Computed values

r2SCAN on HSE06 geometries gives C on Si's site next to vanadium (V, which isn't a vacancy) on Si's site in 4H-SiC (P63mc) (4H polytype, charge 0, spin 1/2, on the quasi-cubic site of Si and the quasi-cubic site of Si, about C1 symmetry, nucleus: V with 4 C at 1.96 to 1.99 Å, part of the defect and with the most spin) (remark: transition-metal guests' couplings missed their lab check; the orbital term is left out, and may be large) an A_iso(⁵¹V) of -3.00 MHz and a ⁵¹V anisotropic hyperfine coupling constant b (A_∥ = A_iso + 2b) of 74.6 MHz.